When the (010) surface of La2C2O (C2/c) (4.3 Å film) is calculated with HSE12s, the density of states N(E) averaged over approximately E$_F$ ± 0.2 eV is 0.357 states/eV per atom.

We ran DFT (PBEsol) on CaYSe2F (P4/nmm) and found that its calculated bandgap is 0.00 eV.

When Ti3Sn (Pmmn) is calculated with DFT (PBEsol), the E$_f$ is -0.34 eV atom⁻¹.

When Hf$_2$Ir (I4/mmm) is calculated with MVS, the density of states N(E) averaged over approximately E$_F$ ± 0.2 eV is 0.373 states/eV per atom and the mean Fermi velocity ⟨v$_F$⟩ is 5.457 10⁵ m/s.

When a (010)-oriented surface of PbCuF$_4$ (C2/m) (11.5 Å film) is calculated with optPBE-vdW, the magnetization M is 0.17 Bohr magnetons per atom.

When a slab cut parallel to the (010) plane of GdSi (about 8 Å thick, with Zr for the outermost Gd) is calculated with DFT (PBEsol), the nearest-neighbor distance averaged over all atoms is 2.610 Å, the vertical height h between the lowest and highest atoms is 5.937 Å and the d$_{NN}$ between a substituted site and the rest of the film is 2.733 Å.

We ran hybrid DFT (HSE06) on Na4Al2Sc2Te3Se5 (Cm) and found that its conduction-band effective mass is 0.34 m0.

When LaZn$_2$GeN (Cmcm) is calculated with DFT (r2SCAN), the atomic volume is 16.9 Å3/atom.

When SrLiBiTe3 (P21/m) is calculated with MACE-MPA-0 (machine-learned potential), the Debye temperature from elastic constants is 168.1 K.

We ran r2SCAN-L on Al$_3$B$_5$P$_5$As$_3$ (P3m1) and found that its calculated energy gap between occupied and unoccupied states is 0.000 eV.

When a sheet of SiTe (P-3m1) (1 layer) is calculated with MS-PBEl, the density of states N(E) averaged over approximately E$_F$ ± 0.2 eV is 0.129 states/eV per atom.

When neutral $\mathrm{Va_{Hf}}$ in ordered Hf$_{0.5}$Zr$_{0.5}$NbN$_2$ (P$\bar{6}$m2) (32-atom cell) is calculated with HSE12s, the density of states N(E) averaged over approximately E$_F$ ± 0.4 eV is 0.261 states/eV per atom.